Simulation summary

When Ni4Nb [No. 87] is calculated with r²SCAN, the ΔHf is -0.17 eV/atom.

We ran r²SCAN+rVV10 on GaTb32Po31 [No. 221] and found that its ΔHf is -1.17 eV/atom.

We ran r²SCAN+rVV10 on Sn7AuAg16Te8S16 [No. 8] and found that its ΔHf is -0.19 eV/atom.

When Be2Ge2AsP3 [No. 5] is calculated with r²SCAN, the ΔHf is -0.31 eV/atom.

We ran r²SCAN+U on Cs2Ti5O11 [C2/m] and found that its ΔHf is -3.11 eV/atom.

We ran r²SCANh on TiZn12Si5O24 [No. 1] and found that its ΔHf is -2.31 eV/atom.

When Ba4Sb3 [I-43d] is calculated with r²SCAN+rVV10, the ΔHf is -1.28 eV/atom.

When MgCu2GeTe3S [No. 8] is calculated with HSE06+D3, the ΔHf is -0.40 eV/atom.